| Formula | Case | Method | Remark | Result |
|---|---|---|---|---|
| Cl-modified TiN(100) (N → 3 Cl, 5.6 per nm²), initially bare | recoil ejection of TiCl3 from the surface, individual trajectory after a 0.7788 eV surface-normal kick toward the vacuum on TiCl3 as a whole, linked to the slab by 2 Ti–Cl bonds, its Ti located 1.39 Å below the uppermost atom, 0.71 nm² cell at 0 K | r2SCAN molecular dynamics | may be off, as the trajectory didn't conserve energy well | TiCl4 desorption angle, measured from the normal as it comes clear 15 degrees; parallel kinetic energy E_∥ of TiCl4 on clearing the surface 0.01 eV; kinetic part of the TiCl4 rovibrational energy at escape 0.20 eV; kinetic energy of the substrate when the TiCl4 group clears the surface 0.11 eV; greatest atomic displacement in the substrate at the instant the recoiling TiCl4 escapes 0.18 angstrom |
| Si(100)-(2×1), with one H on each dimer atom, then modified (added HF: 3.4 per nm²) | recoil ejection of F from the surface, kick along the outward normal to the F atom, which has 1 F-Si bond to the surface and is outermost, 1.18 nm² cell at 0 K, one trajectory after a recoil of 5.929 eV | r2SCAN molecular dynamics | may be off, as the trajectory didn't conserve energy well | F3Si desorption angle, measured from the normal as it comes clear 23 degrees; parallel kinetic energy E_∥ of F3Si on clearing the surface 0.04 eV; kinetic part of the F3Si rovibrational energy at escape 0.92 eV; kinetic energy of the substrate when the F3Si group clears the surface 0.16 eV; greatest atomic displacement in the substrate at the instant the recoiling F3Si escapes 0.32 angstrom |
| aminated monoclinic HfO2(001), with 3.8 bridging NH2 and 3.8 bridging OH per nm², then modified (NH2 replaced by Cl: 3.8 per nm²) | recoil ejection of HfCl from the surface, Hf at z_top − 2.26 Å (z_top = highest atom), HfCl kicked as one unit along the outward normal with its shared ligands, bonded to the surface via 5 Hf-O and 1 Cl-Hf, A = 1.06 nm², T = 0 K, 14.53 eV recoil, single trajectory | r2SCAN molecular dynamics | may be off, as the trajectory didn't conserve energy well | HfClO(OH) desorption angle, measured from the normal as it comes clear 20 degrees; parallel kinetic energy E_∥ of HfClO(OH) on clearing the surface 0.16 eV; kinetic part of the HfClO(OH) rovibrational energy at escape 1.22 eV; kinetic energy of the substrate when the HfClO(OH) group clears the surface 2.85 eV; greatest atomic displacement in the substrate at the instant the recoiling HfClO(OH) escapes 2.23 angstrom |
| initially clean Al(100) with 6.3 Cl atoms added per nm² | recoil ejection of AlCl2 from the surface, individual trajectory after a 2.807 eV surface-normal kick toward the vacuum on AlCl2 as a whole, linked to the slab by 2 Al–Cl bonds, its Al located 1.81 Å below the uppermost atom, 1.27 nm² cell at 0 K | r2SCAN molecular dynamics | - | AlCl3 desorption angle, measured from the normal as it comes clear 26 degrees; parallel kinetic energy E_∥ of AlCl3 on clearing the surface 0.03 eV; kinetic part of the AlCl3 rovibrational energy at escape 0.28 eV; kinetic energy of the substrate when the AlCl3 group clears the surface 0.46 eV; greatest atomic displacement in the substrate at the instant the recoiling AlCl3 escapes 2.48 angstrom |